Calculated properties

polar orthorhombic Hf0.5Zr0.5O2 (space group 29) with a cation-site Ti fraction of 3.12%, σ = 0, single SQS configuration, Zr16Hf15TiO64 / r²SCAN+rVV10 (remark: not checked against measurements) / bulk modulus (Voigt–Reuss–Hill average) 210 GPa / VRH shear modulus 113 GPa
polar orthorhombic (Pca21) ZrO2 with Lu on 3.12% of the cation sites and Ta on 3.12% of the cation sites, σ = 0, single SQS configuration, Zr30LuTaO64 / DFT (LDA) (remark: not checked against measurements) / bulk modulus (Voigt–Reuss–Hill average) 223 GPa / VRH shear modulus 110 GPa
monoclinic (P21/c) Hf0.5Zr0.5O2 with Ba on 3.12% of the cation sites and compensating vacancies on 1.56% of the O sites, stress-free, one quasi-random Zr16Hf15BaO63 cell / r²SCAN+rVV10 (remark: not checked against measurements) / bulk modulus (Voigt–Reuss–Hill average) 169 GPa / VRH shear modulus 94 GPa
P21/c-phase ZrO2 with 6.25% of cation sites Al, 3.12% of cation sites Si and 1.56% of O sites vacant to compensate charge, σ = 0, single SQS configuration, Zr29Al2SiO63 / r²SCAN+rVV10 (remark: not checked against measurements; the monoclinic phase is strongly distorted) / bulk modulus (Voigt–Reuss–Hill average) 176 GPa / VRH shear modulus 81 GPa
polar orthorhombic (Pca21) ZrO2 with Gd on 6.25% of the cation sites, Si on 3.12% of the cation sites and compensating vacancies on 1.56% of the O sites, stress-free, one quasi-random Zr29Gd2SiO63 cell / DFT (LDA) (remark: not checked against measurements) / bulk modulus (Voigt–Reuss–Hill average) 215 GPa / VRH shear modulus 89 GPa
polar orthorhombic (Pca21) HfO2 with Sc on 9.38% of the cation sites and P on 9.38% of the cation sites, σ = 0, single SQS configuration, Hf26Sc3P3O64 / DFT (r2SCAN) (remark: not checked against measurements) / bulk modulus (Voigt–Reuss–Hill average) 160 GPa / VRH shear modulus 77 GPa
polar orthorhombic (Pca21) HfO2 with V on 12.5% of the cation sites and compensating vacancies on 3.12% of the cation sites, stress-free, one quasi-random Hf27V4O64 cell / DFT (r2SCAN) (remark: not checked against measurements) / bulk modulus (Voigt–Reuss–Hill average) 157 GPa / VRH shear modulus 80 GPa
HfO2:Ga (Pca2₁, 18.8% cation-site substitution, 4.69% of O sites vacant for charge balance), σ = 0, single SQS configuration, Hf26Ga6O61 / hybrid DFT (HSE06) (remark: not checked against measurements) / bulk modulus (Voigt–Reuss–Hill average) 162 GPa / VRH shear modulus 82 GPa
polar Pca2₁ phase of ZrO2 with 3.12 cat.% Nb and N on 1.56% of anion sites, σ = 0, single SQS configuration, Zr31NbO63N / DFT (LDA) (remark: not checked against measurements) / bulk modulus (Voigt–Reuss–Hill average) 225 GPa / VRH shear modulus 110 GPa
polar orthorhombic (Pca21) Hf0.5Zr0.5O2 with Tb on 12.5% of the cation sites and compensating vacancies on 3.12% of the O sites, stress-free, one quasi-random Hf14Zr14Tb4O62 cell / DFT (LDA) (remark: not checked against measurements) / bulk modulus (Voigt–Reuss–Hill average) 222 GPa / VRH shear modulus 90 GPa
polar orthorhombic (Pca21) HfO2 with Ce on 12.5% of the cation sites, with the dopants clustered on neighbouring sites, stress-free, Hf28Ce4O64 cell / r²SCAN+rVV10 (remark: not checked against measurements) / bulk modulus (Voigt–Reuss–Hill average) 220 GPa / VRH shear modulus 109 GPa
polar orthorhombic (Pca21) HfO2 with Al on 3.12% of the cation sites, Gd on 3.12% of the cation sites and compensating vacancies on 1.56% of the O sites, stress-free, one quasi-random Hf30AlGdO63 cell / DFT (LDA) (remark: not checked against measurements) / bulk modulus (Voigt–Reuss–Hill average) 222 GPa / VRH shear modulus 108 GPa
polar orthorhombic (Pca21) Hf0.5Zr0.5O2 with Lu on 12.5% of the cation sites and compensating vacancies on 3.12% of the O sites, stress-free, one quasi-random Hf14Zr14Lu4O62 cell / r²SCAN+rVV10 (remark: not checked against measurements) / bulk modulus (Voigt–Reuss–Hill average) 213 GPa / VRH shear modulus 93 GPa
polar orthorhombic (Pca21) ZrO2 with Lu on 6.25% of the cation sites and Nb on 6.25% of the cation sites, σ = 0, single SQS configuration, Zr28Lu2Nb2O64 / DFT (r2SCAN) (remark: not checked against measurements) / bulk modulus (Voigt–Reuss–Hill average) 197 GPa / VRH shear modulus 104 GPa
polar orthorhombic (Pca21) ZrO2 with Yb on 12.5% of the cation sites and compensating vacancies on 3.12% of the O sites, stress-free, one quasi-random Zr28Yb4O62 cell / DFT (r2SCAN) (remark: not checked against measurements; uncertain, as one strain is very soft) / bulk modulus (Voigt–Reuss–Hill average) 199 GPa / VRH shear modulus 82 GPa
polar orthorhombic (Pca21) Hf0.5Zr0.5O2 with Gd on 12.5% of the cation sites and Ta on 12.5% of the cation sites, σ = 0, single SQS configuration, Hf12Zr12Gd4Ta4O64 / DFT (LDA) (remark: not checked against measurements) / bulk modulus (Voigt–Reuss–Hill average) 216 GPa / VRH shear modulus 106 GPa